First-principles data

crystal & space group & case & theory & remark & result \\
\hline
SeP2O6F2 & P-3 & - & r2SCAN+D3(BJ) & without LO-TO splitting & highest phonon wavenumber at q = 0 (without LO–TO splitting) 1066 cm⁻¹ \\
Ba2LaRuO6 & R-3 & -1.5% biaxial strain in the (0001) plane & hybrid DFT (HSE06) & not the ground state & calculated bandgap energy 2.22 eV \\
trigonal RuPt$_3$Ni$_2$ & No. 156 & in the RuCo$_3$Ni$_2$ lattice & PBEsol+DMFT & - & largest paramagnetic-state d-shell local moment at long times 0.290 μ_B; largest instantaneous d-shell magnetic moment 1.536 μ_B; mass enhancement factor 1.527 \\
tetragonal Nb$_2$Ni & No. 140 & - & MACE-MPA-0 (machine-learned potential) & - & Voigt–Reuss–Hill shear modulus 48.05 GPa; Young's modulus (Voigt–Reuss–Hill average) 133.2 GPa; elastic constant C$_{11}$ 264.5 GPa; elastic constant C$_{12}$ 193.2 GPa; elastic constant C$_{13}$ 144.7 GPa; elastic constant C$_{33}$ 265.9 GPa \\